Relaxed structures from a DFT study of Zn on Ga's site at the P core of the 30° Shockley partial in GaP (F-43m)

They can include metastable forms and reference structures, such as a clean host or a free molecule. Learned potentials proposed many of the starting structures, and made any amorphous part.

The defect in the dipole's cell (Ga287P288Zn, charge -2, net moment 1 μB), relaxed in r2SCAN:
576
Lattice="20.6184 -18.908 0.9328 19.5518 18.908 -0.8187 0 0 15.4207" pbc="T T T"
P 12.013 9.044 -0.349
Ga 27.624 9.835 -0.271
P 16.528 5.889 -0.182
Ga 25.439 6.675 -0.195
P 18.738 9.03 -0.157
P 25.412 9.03 -0.197
Ga 14.257 9.821 -0.227
P 14.284 12.189 -0.199
Ga 23.283 3.53 -0.094
P 23.222 5.888 -0.146
Ga 18.757 6.669 -0.147
Ga 20.965 9.814 -0.149
P 20.969 12.174 -0.112
Ga 16.527 12.968 -0.124
Ga 23.192 12.961 -0.137
P 23.212 15.319 -0.061
Ga 14.591 0.369 0.045
P 16.588 15.33 -0.039
Ga 18.83 16.132 -0.011
P 12.45 -0.46 0.093
Ga 25.825 -2.746 0.227
Ga 12.502 -2.79 0.279
P 30.426 -3.447 0.387
Ga 10.321 -6.049 0.454
Ga 30.408 -5.835 0.478
P 10.353 -3.743 0.462
P 8.073 -6.737 0.579
Ga 5.87 -2.789 0.702
Ga 32.694 -2.701 0.827
P 5.89 -0.417 0.869
Ga 3.751 0.421 0.951
P 39.624 -0.408 1.07
Ga 37.428 0.396 1.124
P 32.868 -0.355 1.231
P 4.058 2.772 1.165
Ga 6.34 3.531 1.229
P 6.386 5.901 1.324
Ga 33.164 3.603 1.444
P 33.202 5.951 1.481
Ga 8.642 6.662 1.491
P 9.208 -0.611 1.64
P 10.981 2.684 1.6
P 30.952 2.887 1.61
P 13.158 5.885 1.647
Ga 28.759 6.732 1.613
P 28.745 9.074 1.635
Ga 10.894 9.858 1.553
Ga 13.205 3.513 1.711
P 26.559 5.902 1.724
Ga 15.393 6.67 1.73
P 15.384 9.036 1.713
Ga 24.302 9.815 1.74
P 17.722 2.744 1.828
P 24.404 2.748 1.837
Ga 19.941 3.528 1.843
Ga 26.612 3.541 1.776
P 19.883 5.888 1.788
Ga 22.106 6.671 1.782
P 22.08 9.03 1.775
Ga 17.619 9.817 1.768
P 17.636 12.18 1.805
P 24.298 12.17 1.772
Ga 19.868 12.968 1.826
P 28.887 -0.39 1.881
Ga 11.324 0.347 1.947
Ga 24.533 0.389 1.934
P 19.915 15.329 1.908
Ga 22.144 16.131 1.893
P 15.675 -0.405 2.01
P 22.323 -0.403 1.97
Ga 17.869 0.387 1.979
P 18.007 -16.143 2.125
Ga 20.232 -15.345 2.095
P 20.234 -3.545 2.103
Ga 15.779 -2.761 2.125
Ga 22.455 -2.761 2.106
P 20.296 -12.983 2.167
Ga 15.865 -12.182 2.223
Ga 22.53 -12.198 2.179
P 15.869 -9.827 2.246
P 22.551 -9.835 2.203
Ga 24.788 -9.053 2.247
Ga 18.089 -9.044 2.203
P 18.068 -6.687 2.185
P 24.778 -6.689 2.219
Ga 20.29 -5.903 2.17
P 13.585 -3.578 2.212
P 26.972 -3.534 2.196
Ga 29.204 -2.708 2.238
Ga 30.94 0.629 2.242
Ga 13.621 -5.927 2.259
Ga 27.014 -5.897 2.287
Ga 9.202 -2.892 2.317
P 29.278 -9.861 2.388
Ga 11.425 -9.081 2.369
P 11.415 -6.741 2.392
P 31.532 -6.666 2.44
Ga 6.964 -5.954 2.522
P 6.978 -3.609 2.577
Ga 33.785 -5.912 2.651
P 33.838 -3.549 2.737
Ga 7.221 0.369 2.67
Ga 36.103 -2.778 2.831
P 2.706 -0.408 2.873
Ga 0.52 0.403 2.926
P 36.333 -0.419 3.036
Ga 34.143 0.362 3.131
P 7.504 2.702 3.146
P 34.247 2.753 3.33
P 9.774 5.835 3.447
Ga 32.098 6.726 3.429
Ga 9.793 3.438 3.462
Ga 29.885 3.699 3.549
P 29.858 6.021 3.542
P 12.015 9.043 3.507
Ga 12.012 6.658 3.551
Ga 14.256 9.825 3.629
Ga 27.635 9.841 3.582
P 14.354 2.738 3.686
P 27.726 2.759 3.697
Ga 16.583 3.524 3.737
P 16.528 5.888 3.674
P 23.228 5.892 3.708
Ga 18.758 6.67 3.709
Ga 25.445 6.685 3.658
P 18.741 9.032 3.697
P 25.418 9.041 3.657
Ga 20.97 9.819 3.706
P 14.278 12.195 3.659
P 20.982 12.181 3.741
Ga 16.522 12.97 3.736
Ga 23.209 12.973 3.717
Ga 27.8 0.376 3.825
P 21.072 2.744 3.781
Ga 23.285 3.532 3.759
P 16.576 15.332 3.827
P 23.257 15.335 3.787
P 19.005 -0.402 3.907
P 25.605 -0.403 3.901
Ga 14.501 0.381 3.9
Ga 21.207 0.386 3.889
Ga 18.817 16.13 3.851
P 21.329 -16.138 4.016
Ga 23.575 -15.344 4.031
Ga 19.111 -2.759 4.022
P 12.287 -0.424 3.971
Ga 16.903 -15.349 4.069
P 16.963 -12.985 4.135
P 23.642 -12.981 4.109
Ga 19.186 -12.196 4.103
P 19.2 -9.834 4.128
Ga 21.429 -9.05 4.127
P 21.412 -6.689 4.107
Ga 16.952 -5.905 4.115
Ga 23.643 -5.908 4.131
P 16.902 -3.55 4.054
P 23.588 -3.549 4.057
Ga 12.449 -2.776 4.119
Ga 25.816 -2.754 4.09
Ga 25.89 -12.206 4.174
P 25.917 -9.835 4.188
Ga 14.76 -9.05 4.186
P 14.74 -6.7 4.177
P 28.171 -6.666 4.24
P 30.44 -3.444 4.238
P 12.547 -9.843 4.273
Ga 28.161 -9.047 4.291
Ga 10.279 -5.915 4.307
Ga 30.413 -5.833 4.331
P 10.243 -3.55 4.309
P 8.069 -6.718 4.434
Ga 5.939 -2.78 4.552
Ga 32.73 -2.733 4.67
P 6.144 -0.415 4.654
Ga 31.007 0.626 4.724
Ga 3.923 0.393 4.756
P 39.576 -0.408 4.946
Ga 37.379 0.397 5.01
P 4.09 2.759 5.008
P 33.056 -0.412 5.077
Ga 6.361 3.516 5.075
P 6.397 5.891 5.166
Ga 33.184 3.61 5.28
P 33.209 5.956 5.336
Ga 8.65 6.652 5.344
P 30.987 2.871 5.427
Ga 10.894 9.858 5.409
P 10.958 2.687 5.475
P 13.155 5.879 5.508
Ga 28.754 6.744 5.493
P 28.743 9.085 5.5
Ga 13.195 3.506 5.582
Ga 26.604 3.547 5.612
P 19.885 5.888 5.643
P 26.555 5.908 5.58
Ga 15.392 6.668 5.587
Ga 22.107 6.672 5.636
P 15.384 9.035 5.567
P 22.08 9.03 5.63
Ga 17.621 9.816 5.622
Ga 24.302 9.815 5.596
P 24.297 12.169 5.632
P 29.062 -0.34 5.727
P 17.725 2.746 5.685
P 24.397 2.749 5.693
Ga 19.945 3.528 5.698
P 17.642 12.179 5.657
Ga 19.874 12.97 5.677
Ga 22.164 16.137 5.736
P 15.666 -0.403 5.826
P 22.303 -0.406 5.84
Ga 17.866 0.387 5.809
Ga 24.503 0.389 5.815
P 19.931 15.332 5.754
Ga 11.157 0.351 5.896
P 17.997 -16.142 5.984
Ga 20.226 -15.345 5.954
P 20.293 -12.982 6.024
Ga 22.527 -12.194 6.036
P 18.067 -6.686 6.046
Ga 20.288 -5.904 6.029
P 13.569 -3.562 6.043
P 20.231 -3.546 5.965
P 26.994 -3.517 6.048
Ga 15.77 -2.76 5.967
Ga 22.451 -2.762 5.966
Ga 15.87 -12.179 6.078
P 15.871 -9.826 6.106
P 22.552 -9.83 6.059
Ga 18.09 -9.043 6.062
Ga 24.79 -9.048 6.104
P 24.786 -6.682 6.073
Ga 13.614 -5.915 6.102
Ga 27.024 -5.884 6.14
Ga 29.233 -2.676 6.086
P 29.281 -9.868 6.24
Ga 11.42 -9.066 6.202
P 11.406 -6.723 6.203
P 31.53 -6.666 6.297
Ga 9.176 -2.849 6.324
Ga 6.961 -5.951 6.387
Ga 33.781 -5.91 6.516
P 6.966 -3.61 6.463
P 33.826 -3.545 6.615
Ga 36.088 -2.767 6.697
P 2.769 -0.401 6.67
Ga 0.57 0.4 6.739
Ga 7.14 0.385 6.681
P 9.22 -0.58 6.78
P 36.265 -0.403 6.931
P 7.473 2.728 7.023
Ga 34.057 0.421 7.051
P 34.235 2.785 7.195
Ga 9.773 3.439 7.343
P 9.769 5.837 7.308
Ga 32.09 6.731 7.281
Ga 29.892 3.596 7.384
P 29.873 5.953 7.388
Ga 12.008 6.66 7.41
P 12.015 9.044 7.361
Ga 27.624 9.846 7.44
P 14.364 2.735 7.545
P 27.708 2.775 7.542
P 16.531 5.893 7.53
Ga 25.44 6.679 7.515
P 25.414 9.035 7.514
Ga 14.259 9.821 7.484
P 14.287 12.189 7.511
Ga 27.877 0.423 7.619
P 21.068 2.743 7.64
Ga 16.584 3.531 7.593
Ga 23.283 3.532 7.617
P 23.223 5.89 7.565
Ga 18.76 6.672 7.564
P 18.741 9.034 7.553
Ga 20.969 9.819 7.562
P 20.976 12.179 7.598
Ga 16.529 12.969 7.586
Ga 23.201 12.972 7.574
P 23.235 15.33 7.648
P 25.665 -0.391 7.728
Ga 21.178 0.384 7.75
P 16.594 15.331 7.671
Ga 18.838 16.132 7.699
P 12.406 -0.421 7.797
P 18.969 -0.4 7.765
Ga 14.575 0.377 7.755
P 21.343 -16.14 7.862
Ga 16.904 -15.345 7.931
Ga 23.589 -15.35 7.875
P 16.882 -3.543 7.908
P 23.597 -3.543 7.91
Ga 19.096 -2.757 7.877
Ga 25.826 -2.745 7.938
P 16.963 -12.982 7.993
P 23.648 -12.985 7.956
Ga 19.187 -12.195 7.961
Ga 25.897 -12.216 8.022
P 19.204 -9.834 7.984
P 25.919 -9.841 8.04
Ga 14.749 -9.044 8.04
Ga 21.432 -9.048 7.983
P 14.724 -6.691 8.029
P 21.417 -6.687 7.962
Ga 16.94 -5.9 7.97
Ga 23.648 -5.904 7.985
Ga 12.462 -2.778 7.978
P 12.528 -9.824 8.127
Ga 28.161 -9.05 8.141
P 28.168 -6.668 8.094
P 30.426 -3.447 8.097
Ga 10.316 -6.005 8.171
Ga 30.408 -5.835 8.188
P 10.312 -3.696 8.178
P 8.074 -6.725 8.291
Ga 5.899 -2.761 8.418
Ga 32.694 -2.701 8.537
P 5.981 -0.394 8.584
Ga 3.817 0.406 8.646
P 39.64 -0.408 8.778
Ga 37.44 0.395 8.833
P 32.867 -0.355 8.941
P 4.069 2.767 8.872
Ga 6.346 3.526 8.946
P 6.39 5.9 9.031
Ga 33.164 3.604 9.153
P 33.201 5.952 9.189
Ga 8.645 6.662 9.2
P 10.973 2.684 9.333
P 30.952 2.888 9.32
Ga 28.759 6.737 9.323
P 28.744 9.08 9.345
Ga 10.895 9.859 9.264
Ga 13.195 3.513 9.436
P 13.157 5.886 9.362
P 26.559 5.904 9.434
Ga 15.392 6.671 9.444
P 15.385 9.038 9.424
P 17.719 2.745 9.544
P 24.404 2.748 9.548
Ga 26.613 3.543 9.486
P 19.882 5.888 9.5
Ga 22.105 6.672 9.493
P 22.08 9.03 9.485
Ga 17.62 9.819 9.479
Ga 24.301 9.817 9.451
P 17.639 12.182 9.515
P 24.298 12.171 9.484
Ga 19.871 12.971 9.535
P 9.159 -0.585 9.562
P 28.887 -0.39 9.591
Ga 24.532 0.389 9.644
Ga 19.939 3.528 9.555
P 19.924 15.332 9.618
Ga 22.157 16.135 9.601
P 15.649 -0.399 9.723
P 22.322 -0.403 9.679
Ga 11.268 0.338 9.716
Ga 17.85 0.387 9.686
P 18.012 -16.144 9.834
Ga 20.238 -15.347 9.804
P 20.232 -3.544 9.813
Ga 15.761 -2.755 9.833
Ga 22.454 -2.76 9.816
P 20.299 -12.985 9.877
Ga 15.865 -12.181 9.933
Ga 22.533 -12.2 9.888
P 22.552 -9.836 9.913
Ga 18.089 -9.043 9.913
P 18.067 -6.686 9.894
P 24.779 -6.691 9.928
Ga 20.289 -5.902 9.88
P 13.561 -3.558 9.915
P 26.973 -3.535 9.906
Ga 29.204 -2.708 9.948
P 15.869 -9.826 9.955
Ga 24.79 -9.056 9.956
Ga 13.609 -5.908 9.966
Ga 27.015 -5.897 9.996
Ga 30.939 0.63 9.952
P 29.279 -9.861 10.094
Ga 11.419 -9.06 10.082
P 11.402 -6.715 10.111
P 31.533 -6.665 10.15
Ga 9.186 -2.837 10.084
Ga 6.961 -5.947 10.236
P 6.976 -3.607 10.3
Ga 33.786 -5.911 10.361
P 33.839 -3.548 10.446
Ga 36.106 -2.778 10.539
Ga 7.259 0.378 10.492
P 2.743 -0.404 10.576
Ga 0.547 0.4 10.63
P 36.336 -0.419 10.742
Ga 34.145 0.362 10.838
P 7.496 2.727 10.874
P 34.248 2.753 11.038
Ga 32.097 6.726 11.135
Ga 9.79 3.451 11.201
P 9.77 5.848 11.154
P 12.015 9.046 11.217
Ga 29.885 3.699 11.259
P 29.858 6.021 11.251
Ga 12.008 6.662 11.265
Ga 14.256 9.827 11.34
Ga 27.635 9.842 11.293
P 14.343 2.733 11.403
P 27.726 2.759 11.407
P 16.525 5.887 11.386
P 23.228 5.891 11.418
Ga 18.754 6.669 11.42
Ga 25.445 6.685 11.368
P 18.74 9.031 11.408
P 25.418 9.041 11.367
Ga 20.968 9.818 11.417
P 14.279 12.196 11.369
Ga 16.522 12.971 11.445
Ga 23.206 12.972 11.428
Ga 27.8 0.376 11.534
P 21.071 2.744 11.492
Ga 16.569 3.522 11.451
Ga 23.284 3.531 11.469
P 20.98 12.18 11.452
P 16.577 15.333 11.536
P 23.253 15.334 11.504
P 18.998 -0.402 11.611
P 25.605 -0.404 11.61
Ga 14.457 0.369 11.623
Ga 21.202 0.385 11.596
Ga 18.819 16.131 11.557
P 21.335 -16.139 11.725
Ga 23.58 -15.347 11.737
Ga 19.105 -2.758 11.729
P 12.254 -0.402 11.731
Ga 16.905 -15.349 11.778
P 16.964 -12.985 11.844
P 23.645 -12.983 11.818
Ga 19.187 -12.197 11.812
P 19.201 -9.834 11.837
Ga 21.429 -9.05 11.836
P 21.412 -6.69 11.816
Ga 16.949 -5.902 11.822
Ga 23.643 -5.909 11.84
P 16.896 -3.547 11.758
P 23.588 -3.55 11.766
Ga 25.816 -2.755 11.8
Ga 12.439 -2.734 11.833
Ga 25.893 -12.207 11.882
P 25.918 -9.835 11.897
Ga 14.759 -9.044 11.893
P 14.737 -6.694 11.879
P 28.172 -6.666 11.949
P 30.44 -3.443 11.947
P 12.546 -9.842 11.977
Ga 28.163 -9.047 11.998
Ga 10.273 -5.891 12.042
Ga 30.413 -5.833 12.041
P 8.069 -6.718 12.146
P 10.234 -3.524 12.07
Ga 5.934 -2.785 12.269
Ga 32.731 -2.733 12.379
P 6.126 -0.419 12.42
Ga 31.007 0.626 12.433
Ga 3.914 0.396 12.495
P 39.581 -0.407 12.646
Ga 37.382 0.397 12.714
P 4.083 2.762 12.723
P 33.056 -0.412 12.785
Ga 6.351 3.529 12.789
P 6.394 5.901 12.882
Ga 33.185 3.609 12.987
P 33.209 5.955 13.042
P 30.987 2.871 13.136
Ga 8.649 6.66 13.052
Ga 10.894 9.86 13.119
P 10.923 2.661 13.176
P 13.149 5.873 13.218
Ga 28.754 6.74 13.203
P 28.744 9.08 13.21
Ga 13.145 3.491 13.284
Ga 26.604 3.546 13.322
P 26.555 5.906 13.29
Ga 15.384 6.664 13.297
Ga 22.105 6.669 13.346
P 15.382 9.032 13.277
P 22.078 9.027 13.34
Ga 17.618 9.814 13.332
Ga 24.299 9.81 13.306
P 24.291 12.163 13.344
P 29.063 -0.34 13.437
P 17.723 2.744 13.393
P 24.397 2.747 13.403
Ga 19.942 3.526 13.408
P 19.883 5.886 13.353
P 17.638 12.177 13.367
Ga 19.87 12.968 13.387
Ga 22.15 16.136 13.447
P 15.671 -0.406 13.533
P 22.302 -0.406 13.547
Ga 17.865 0.385 13.517
Ga 24.502 0.388 13.523
P 19.921 15.33 13.465
P 17.997 -16.142 13.693
Ga 20.226 -15.345 13.661
P 20.294 -12.982 13.733
Ga 22.528 -12.194 13.744
Ga 20.288 -5.903 13.737
P 13.572 -3.564 13.744
P 20.23 -3.546 13.671
Ga 15.77 -2.76 13.676
Ga 22.45 -2.763 13.674
Zn 11.159 0.353 13.708
Ga 15.871 -12.179 13.786
P 15.871 -9.825 13.812
P 22.552 -9.83 13.768
Ga 18.091 -9.042 13.769
Ga 24.791 -9.049 13.813
P 18.067 -6.686 13.753
P 24.786 -6.682 13.783
Ga 13.618 -5.913 13.809
P 26.995 -3.517 13.758
Ga 29.233 -2.677 13.796
Ga 11.424 -9.078 13.91
P 11.415 -6.739 13.91
Ga 27.025 -5.885 13.85
P 29.28 -9.862 13.951
P 31.53 -6.664 14.007
Ga 6.955 -5.965 14.097
Ga 9.16 -2.854 14.107
Ga 33.781 -5.909 14.226
P 6.954 -3.627 14.182
P 33.826 -3.544 14.325
Ga 36.088 -2.766 14.406
P 2.739 -0.401 14.389
Ga 7.081 0.378 14.447
Ga 0.547 0.402 14.451
P 36.265 -0.402 14.637
P 7.457 2.725 14.735
P 9.16 -0.581 14.799
Ga 34.056 0.421 14.759
P 34.235 2.786 14.904
Ga 9.768 3.449 15.016
P 9.761 5.846 15.021
Ga 32.092 6.723 14.99
Ga 29.892 3.594 15.094
P 29.874 5.95 15.098
Ga 12.004 6.659 15.114
P 14.357 2.727 15.241
Ga 27.877 0.421 15.329
P 21.069 2.742 15.348
P 27.708 2.774 15.252
Ga 16.575 3.526 15.298
P 25.664 -0.392 15.438
P 18.975 -0.401 15.473
Ga 21.181 0.383 15.459
P 21.336 -16.139 15.574
Ga 16.903 -15.344 15.64
Ga 23.581 -15.346 15.585
P 16.888 -3.547 15.615
P 23.596 -3.543 15.619
Ga 19.099 -2.758 15.587
P 16.962 -12.981 15.702
P 23.645 -12.982 15.668
Ga 19.186 -12.195 15.669
Ga 25.894 -12.211 15.734
P 19.203 -9.833 15.693
Ga 14.751 -9.048 15.748
Ga 21.431 -9.048 15.693
P 14.729 -6.695 15.736
P 21.416 -6.687 15.671
Ga 16.944 -5.903 15.679
Ga 23.647 -5.904 15.695
P 12.533 -9.835 15.833
P 25.917 -9.838 15.753
P 28.168 -6.668 15.806
Ga 28.161 -9.049 15.853
